SevenNet-l3i5 (machine-learned potential) predicts that BaAlAsO3F2 (P-62c, #190) (remark: without LO-TO splitting) has a highest optical phonon frequency at Γ of 669 cm-1.

PW91 gives MoMn (Cmmm, #65) (-1% strain applied along the [100] axis) an electronic density of states near the Fermi level (within about 0.2 eV) of 0.998 states/eV per atom, a Fermi-surface average of vF of 4.304 10⁵ m/s, a spin polarisation of the electronic states near the Fermi level of 38.43 % and a maximum atom-resolved spin moment of 1.517 Bohr magnetons.